Computed values

LDA run on Au3Sc3S3Te2Se [Cm] finished: theoretical electronic band gap = 0.17 eV
HSE06+D3(BJ) run on C₂₀H₁₄N₂S₆ [P2₁/c, no. 14] finished: theoretical electronic band gap = 1.69 eV
HSE06 run on PbCs₂F₂Br₂Cl₂ [Fmmm, no. 69] finished: theoretical electronic band gap = 2.75 eV
SOGGA11-X run on InGa4AsPSb3 [P1] finished: theoretical electronic band gap = 2.22 eV
HSE06 run on Nb2CSb MAX phase [P63/mmc] finished: theoretical electronic band gap = 0.00 eV
HISS run on HfCrNaTe₄ [Cm, no. 8], alternating spin-up and spin-down (010) planes finished: theoretical electronic band gap = 0.70 eV
PBEsol run on Sn₄PbTe₅ [C2/m, no. 12] finished: theoretical electronic band gap = 0.00 eV
HISS run on AuYTe₂ [R3̄m, no. 166] finished: theoretical electronic band gap = 0.96 eV